Computed values

Compound; Space group; System; Method; Remark; Energy of substitution [eV]
Ca2LaAgF8; I4/mmm; Y substituting for Ca, 1 in 4; DFT (PBEsol); -; 0.87
TaIr; Pmma; manganese-for-iridium substitution (Mn_Ir) (site 1 of 2), 1 of 12 replaced; DFT (LDA); doubtful: it includes the strain energy of another functional's geometry; 1.69
PbZrO₃; Pbam; silver-for-lead substitution (Ag_Pb) (8-fold site), 1 of 8 replaced; DFT (LDA); doubtful: it includes the strain energy of another functional's geometry; 3.11
Cu2HgSnTe4; I-42m; Se substituting for Te, 1 in 16; DFT (PBEsol); -; -0.20